In₃AlAs₄ [P3m1, No. 156] / PET-OMAD-S (machine-learned potential) / lowest zone-center optical phonon frequency (negative if imaginary): 34.75 cm^-1
MgAs₂O₆ [P3̄1m, No. 162], under uniaxial strain of -0.8% in the [112̄0] direction / PBEsol / lowest zone-center optical phonon frequency (negative if imaginary): 189.2 cm^-1
Cs₂SN₂ [R3̄m, No. 166] / r2SCAN / lowest zone-center optical phonon frequency (negative if imaginary): 63.59 cm^-1
Cu2HgBrCl2I [P1], -0.8% biaxial strain in the (001) plane / PBEsol / lowest zone-center optical phonon frequency (negative if imaginary): 28.98 cm^-1
chalcopyrite zinc tin arsenide [I4̄2d, No. 122], biaxially strained by +1% in the (001) plane / LDA / lowest zone-center optical phonon frequency (negative if imaginary): 63.87 cm^-1
rubidium hexachlorostannate [P3̄m1, No. 164] / PET-OMat-S (machine-learned potential) / lowest zone-center optical phonon frequency (negative if imaginary): 17.71 cm^-1
antiperovskite Ni₃InN / r2SCAN / lowest zone-center optical phonon frequency (negative if imaginary): 122.2 cm^-1
Sc₂MoB₆ [P6/mmm, No. 191] / PBEsol / lowest zone-center optical phonon frequency (negative if imaginary): 266.2 cm^-1 / phonon contribution to the basal-plane electrical resistivity at room temperature: 11.08 μΩ·cm / c-axis ρe-ph at room temperature: 15.34 μΩ·cm / EPC constant λ: 0.191 / mean free path le of conduction electrons at room temperature: 24.63 nm
In₃GaP₃Sb [Pmm2, No. 25] / MACE-MPA-0 (machine-learned potential) / lowest zone-center optical phonon frequency (negative if imaginary): 45.25 cm^-1
lead dioxide [C2/m, No. 12], under uniaxial strain of +2% in the [010] direction / PET-OMat-S (machine-learned potential) / lowest zone-center optical phonon frequency (negative if imaginary): 71.71 cm^-1
Pd₂Au₂Zn [I4/mmm, No. 139] / PBEsol / lowest zone-center optical phonon frequency (negative if imaginary): 73.92 cm^-1 / phonon contribution to the basal-plane electrical resistivity at room temperature: 2.728 μΩ·cm / c-axis ρe-ph at room temperature: 3.100 μΩ·cm / EPC constant λ: 0.123 / mean free path le of conduction electrons at room temperature: 40.60 nm
Sr₂CN₂F₂ [P3̄m1, No. 164] / HSE06 / lowest zone-center optical phonon frequency (negative if imaginary): 72.13 cm^-1
bridgmanite (magnesium metasilicate) / rigid-ion Morse (force field) / lowest zone-center optical phonon frequency (negative if imaginary): 172.2 cm^-1
In₂Ga₂PSb₃ [P3m1, No. 156], under uniaxial strain of +1.6% in the [0001] direction / PET-OMAD-S (machine-learned potential) / lowest zone-center optical phonon frequency (negative if imaginary): 27.62 cm^-1
SrHgSn [P6₃mc, No. 186], under uniaxial strain of -2% in the [0001] direction / PET-MAD-S 1.6 (machine-learned potential) / lowest zone-center optical phonon frequency (negative if imaginary): 56.42 cm^-1
CaMg2CdO4 [Cmmm], +3% biaxial strain in the (001) plane / r2SCAN (remark: doubtful: two programs disagree under PBEsol) / lowest zone-center optical phonon frequency (negative if imaginary): -116.4 cm^-1
In₄N₃P [P3m1, No. 156] / MACE-MPA-0 (machine-learned potential) / lowest zone-center optical phonon frequency (negative if imaginary): 45.80 cm^-1
Cu₂Al [C2/m, No. 12] / EAM (force field) (remark: doubtful: it relaxed to a cell whose proportions differ from the given one's by over 8%) / lowest zone-center optical phonon frequency (negative if imaginary): 70.27 cm^-1
AuCuIn₄ [P4/mmm, No. 123] / r2SCAN / lowest zone-center optical phonon frequency (negative if imaginary): 67.60 cm^-1
CdZn₃Se₃Te [R3m, No. 160] / PBEsol / lowest zone-center optical phonon frequency (negative if imaginary): 30.51 cm^-1
Zr₂MoPd [P4/mmm, No. 123], in the Ti₂MoPd lattice / PET-MAD-S 1.6 (machine-learned potential) / lowest zone-center optical phonon frequency (negative if imaginary): 139.7 cm^-1
WMnNiAl [F4̄3m, No. 216], strained +3% in shear between [001] and [110] / PET-OMat-S (machine-learned potential) / lowest zone-center optical phonon frequency (negative if imaginary): 169.9 cm^-1
Ba2OsBiO6 [R-3], at 1.5 GPa / PBEsol (remark: not the ground state) / lowest zone-center optical phonon frequency (negative if imaginary): 43.82 cm^-1
CuPO₂ [I4̄2d, No. 122] / r2SCAN / lowest zone-center optical phonon frequency (negative if imaginary): -664.0 cm^-1
GeTiO4 [Cc], +2% biaxial strain in the (100) plane, other dimensions held / r2SCAN / lowest zone-center optical phonon frequency (negative if imaginary): 18.24 cm^-1
CdSbP [C2, No. 5], under uniaxial strain of +1.5% in the [100] direction / MACE-MPA-0 (machine-learned potential) / lowest zone-center optical phonon frequency (negative if imaginary): 37.08 cm^-1
ZnLaScCd [F4̄3m, No. 216] / PET-OMat-S (machine-learned potential) / lowest zone-center optical phonon frequency (negative if imaginary): 78.87 cm^-1
Sc₃RuRh₂Ga₃ [P6̄2m, No. 189] / PET-OMAD-S (machine-learned potential) / lowest zone-center optical phonon frequency (negative if imaginary): 93.31 cm^-1
La2NiZn [Amm2], -1.5% biaxial strain in the (001) plane / PET-OMat-S (machine-learned potential) / lowest zone-center optical phonon frequency (negative if imaginary): 51.22 cm^-1
CsRb₃K₂As₂ [P3m1, No. 156], external pressure of 3 GPa / PET-OMAD-S (machine-learned potential) / lowest zone-center optical phonon frequency (negative if imaginary): 42.94 cm^-1
CoPdB2 [Amm2] / r2SCAN / lowest zone-center optical phonon frequency (negative if imaginary): 185.5 cm^-1
ScIr₂Ga₂ [I4/mmm, No. 139] / r2SCAN / lowest zone-center optical phonon frequency (negative if imaginary): 53.03 cm^-1